Task: estimate the PET-OMat-S (machine-learned potential) result for the point defect B(In) in cubic InAs [F-43m, #216] (sublattice concentration 1/16).
Answer: ΔE_sub 1.76 eV

Q: What does r²SCAN give for the neutral point defect Pd(Al) (12-fold site) in YPdAl5 [P4/mmm, #123] (calculated in a cell of 28 atoms)?
A: The DOS near EF (about ±0.4 eV) is 0.253 states/eV per atom.

Q: What does r²SCAN give for the (100) surface of Zn2SiO4 [I-42m] (7.1 Å film)?
A: The electron affinity (EA) is 4.91 eV.

Task: estimate the HSE result for the (110) face of Y2PtAg [P4/mmm, #123] (thickness t = 9.9 Å) (remark: doubtful: it includes the strain energy of another functional's geometry).
Answer: surface energy 1.01 J/m2

Q: What does r²SCAN give for Cd substituting for Mg in MgAuBiTe3 [P21/m] (1 in 4)?
A: The DOS near EF (about ±0.4 eV) is 0.219 states/eV per atom.

Q: What does HSEsol give for B20 NiSi?
A: The DOS near EF (about ±0.4 eV) is 0.250 states/eV per atom.

Task: estimate the HSE result for Sc2CuS [Cmcm] (remark: doubtful: it includes the strain energy of another functional's geometry).
Answer: ΔHf -1.17 eV/atom

Task: estimate the r²SCAN result for the (001) face of CsZnBr3 [C2/m, #12] (thickness t = 17.4 Å).
Answer: E_vac − E_VBM 6.53 eV

Task: estimate the SOGGA result for a freestanding sheet of Bi2O2BrI (remark: doubtful).
Answer: E_vac − E_VBM 6.38 eV

Task: estimate the DFT-LDA result for the (100) face of Y2Sb [P4/nmm, #129] (thickness t = 11.0 Å).
Answer: DOS near EF (about ±0.2 eV) 1.143 states/eV per atom

Task: estimate the GGA-PBEsol result for the neutral point defect v(N) (site 3 of 6) in W5MoN6 [P3m1, #156] (48-atom supercell, referenced to the pure elements).
Answer: defect formation energy 1.76 eV

Q: What does r²SCAN give for the neutral point defect As(Fe) in FeAsO4 [C2, #5] (24-atom supercell, referenced to the pure elements)?
A: The defect formation energy is 2.10 eV.

Task: estimate the LDA+U result for Ba2IrNiO6 [Fm-3m, #225] (remark: doubtful: the moment doesn't fit the electron count, so bands are partly filled on this k-mesh).
Answer: largest local spin magnetic moment μ_spin 1.758 Bohr magnetons

Q: What does PET-MAD-S 1.6 (machine-learned potential) give for the point defect Al(Zn) in ZnGa2O4 [Imma, #74] (sublattice concentration 1/4)?
A: The ΔE_sub is -3.45 eV.

Task: estimate the GGA-PBEsol result for a neutral Zr-on-Pd antisite in ZrPd2 [I4/mmm] (27-atom cell, Zr-rich).
Answer: defect formation energy 0.31 eV

Task: estimate the HSE result for a neutral Cu interstitial in SnSi3 [Cm] (40-atom cell, Sn-rich) (remark: doubtful: it includes the strain energy of another functional's geometry).
Answer: defect formation energy 1.40 eV